DFT results

| Formula | Theory | Closest atomic contact across the interface [angstrom] | Interface dipole Δ [eV] |
|---|---|---|---|
| nickel(II) sulfide (022̄1) (R3m) on top of indium antimonide (110) (F4̄3m) | r2SCAN+rVV10 | 2.52 | 0.97 |